Calculated properties

Ba1 Ni2 Si2 (Cmcm) by r²SCAN => bulk modulus B0 70 GPa
Co6 In1 Ti5 (P-3m1) by r²SCAN => bulk modulus B0 162 GPa
As1 Pd1 Sb1 (Pmn2₁) by r2SCAN+rVV10 => bulk modulus B0 109 GPa
ordered FeGe₀.₅Si₀.₅ (P4/mmm) by r²SCAN => bulk modulus B0 236 GPa
Ni1 Ti3 Zn2 (P4mm) by r²SCAN => bulk modulus B0 134 GPa
Ga4 Ge1 S4 (Pa-3) by r2SCAN+rVV10 => bulk modulus B0 48 GPa
G-phase Ti₆Ni₇Al₁₆ by r²SCAN => bulk modulus B0 144 GPa
La1 Mn1 Nb1 O6 Sr1 (Pc) by r2SCAN+U => bulk modulus B0 147 GPa
B3 Zr2 (Cmcm) by r²SCAN => bulk modulus B0 208 GPa
MgPdZn2 (I4/mmm) by r2SCAN+rVV10 => bulk modulus B0 111 GPa
Be1 N2 Ti4 (Cmcm) by r²SCAN => bulk modulus B0 196 GPa
ordered Mg₀.₅Cd₀.₂₅Zn₀.₂₅Se (I-42m) by r2SCAN+rVV10 => bulk modulus B0 55 GPa
Al1 Ni7 (I4/mmm) by r²SCAN => bulk modulus B0 204 GPa
Co13 Ga3 (Amm2) by r²SCAN => bulk modulus B0 185 GPa
Ag1 As2 In3 Se2 (P-4m2) by r²SCAN => bulk modulus B0 53 GPa
Ba1 Te4 Y2 (Pnma) by r²SCAN => bulk modulus B0 42 GPa